First-principles data

We ran PBEsol on molybdenum (Im-3m, cubic) (+3% uniaxial strain along [001], other dimensions held) and found that its computed VBM–CBM gap is 0.00 eV. When unstrained Mo (Im-3m) is measured, the band gap is 0 eV (a metal, no gap).